4H-SiC slab with a bare (11-20) face, S atom (in C2H5S; bonded to C, and to Si of the surface) of reacted EtSH (split into C2H5S (on Si) and H (on C)), adsorbed at a surface density of 0.93 × 10¹⁴ per cm² by HSE06 ΔSCF on r2SCAN+rVV10 geometries (remark: not checked against measurements; other products may be lower) → S 2p3/2 core-level shift (CLS) referenced to S bonded to H and C in gas-phase C2H5SH -2.20 eV
clean C54 TiSi2(001) surface, S atom (bonded to 2 O, and to Si of the surface) of intact adsorbed SO2, adsorbed at a surface density of 0.64 × 10¹⁴ per cm² by PBEsol ΔSCF on r2SCAN+rVV10 geometries (remark: not checked against measurements; the thin slab distorts; the surface is metastable, as it has a lower form; at best metastable, as a reacted form is lower) → shift in S 2p3/2 core ionisation energy (binding energy plus adsorbate-free surface work function) relative to sulfur attached to 2 O in SO2 gas -5.63 eV
adsorbate-free Ta (110) facet, S atom (in FS; bonded to F, and to 4 Ta of the surface) of reacted SF6 (split into FS (on Ta) and 5 × F (on Ta)), adsorbed at a surface density of 0.81 × 10¹⁴ per cm² by PBEsol ΔSCF on r2SCAN+rVV10 geometries (remark: not checked against measurements; other products may be lower) → shift in S 2p3/2 core ionisation energy (binding energy plus adsorbate-free surface work function) relative to sulfur attached to 6 F in SF6 gas -11.42 eV
adsorbate-free Cu (111) facet, S atom (bonded to 4 F, and to Cu of the surface) of intact adsorbed SF4, adsorbed at a surface density of 1.14 × 10¹⁴ per cm² by r2SCAN ΔSCF on r2SCAN+rVV10 geometries (remark: not checked against measurements) → shift in S 2p3/2 core ionisation energy (binding energy plus adsorbate-free surface work function) relative to sulfur attached to 4 F in SF4 gas -4.68 eV, initial-state S 2p3/2 binding energy shift (vs. S bound to 4 F in gaseous SF4, work function of the adsorbate-free surface added) 0.22 eV, final-state (FS) term of the S 2p3/2 CLS (ref. S bound to 4 F in SF4 gas, adsorbate-free surface WF added) -4.90 eV
adsorbate-free Co (0001) facet, S atom (bonded to 3 Co of the surface) of reacted SOCl2 (split into S (on Co), O (on Co) and 2 × Cl (on Co)), adsorbed at a surface density of 1.19 × 10¹⁴ per cm² by r2SCAN ΔSCF on r2SCAN+rVV10 geometries (remark: not checked against measurements; other products may be lower) → EB(S 2p3/2) + φ(adsorbate-free surface) − EB(S 2p3/2 of gaseous SOCl2, site bonded to O and 2 Cl) -8.57 eV, initial-state part of the S 2p3/2 shift (relative to S bonded to O and 2 Cl in gaseous SOCl2, after adding the adsorbate-free surface's work function) -4.52 eV, final-state (screening) part of the S 2p3/2 shift (relative to S bonded to O and 2 Cl in gaseous SOCl2, after adding the adsorbate-free surface's work function) -4.05 eV